| compound | system | functional | remark | result |
|---|---|---|---|---|
| H-terminated Ge(110) (one H per top Ge atom) with 2.2 H per nm² replaced by Cl | reaction H(surface) + HCl(g) → Cl(surface) + H2(g), 1.36 nm² supercell | rev-vdW-DF2//r2SCAN+rVV10 | r2SCAN+rVV10 missed its lab check on metals | coverage-averaged reaction energy, 0 → this coverage -0.75 eV; incremental reaction energy, averaged from 0.7 per nm² up to this coverage -0.73 eV |
| initially unpassivated silicon (111), 2×2 adatom model with rest atoms, after adsorbing 19.5 fluorine atoms per nm² | reaction F(g) → F(surface), 1.53 nm² supercell | RPBE//r2SCAN+rVV10 | r2SCAN+rVV10 missed its lab check on metals; a rebuilt layer, which a real surface needn't reach | coverage-averaged reaction energy, 0 → this coverage -4.88 eV |
| InP (110) surface, bare before adsorption, with 2.7 × 10¹⁴ I atoms/cm² adsorbed | reaction 1/2 I2(g) → I(surface), 1.47 nm² supercell | rev-vdW-DF2//r2SCAN+rVV10 | r2SCAN+rVV10 missed its lab check on metals; a rebuilt layer, which a real surface needn't reach | coverage-averaged reaction energy, 0 → this coverage -1.32 eV; incremental reaction energy, averaged from 1.4 per nm² up to this coverage -1.55 eV |
| GaN(10-10) with one NH2 on each top Ga and one H on each top N, after adsorption of 2.0 HF per nm² | reaction HF(g) → HF(surface, split or whole), 0.99 nm² supercell | HSE06//r2SCAN+rVV10 | not checked against measurements | coverage-averaged reaction energy, 0 → this coverage -1.28 eV; incremental reaction energy, averaged from 1.0 per nm² up to this coverage -1.35 eV |
| initially unpassivated 4H-SiC(11-20) with 14.9 nm⁻² adsorbed S | reaction S(g) → S(surface), 1.07 nm² supercell | HSE06//r2SCAN+rVV10 | r2SCAN+rVV10 missed its lab check on metals; a rebuilt layer, which a real surface needn't reach | coverage-averaged reaction energy, 0 → this coverage -3.59 eV |
| initially bare Nb(110), after adsorbing 6.5 S per nm² | reaction S(g) → S(surface), 0.92 nm² cell | rev-vdW-DF2//r2SCAN+rVV10 | r2SCAN+rVV10 missed its lab check | coverage-averaged reaction energy, 0 → this coverage -6.32 eV |
| (111) surface of CoSi2, terminated by a Si-Co-Si trilayer and initially bare, after adsorbing 12.8 S per square nanometre | reaction S(g) → S(surface), 1.10 nm² supercell | rev-vdW-DF2//r2SCAN+rVV10 | not checked against measurements; a rebuilt layer, which a real surface needn't reach | coverage-averaged reaction energy, 0 → this coverage -4.13 eV |
| β-Si3N4(10-10) with 13.6 × 10¹⁴ H atoms/cm² adsorbed on the previously clean surface | reaction 1/2 H2(g) → H(surface), 1.32 nm² supercell | rev-vdW-DF2//r2SCAN+rVV10 | not checked against measurements; a rebuilt layer, which a real surface needn't reach | coverage-averaged reaction energy, 0 → this coverage -0.88 eV; incremental reaction energy, averaged from 9.1 per nm² up to this coverage 0.28 eV |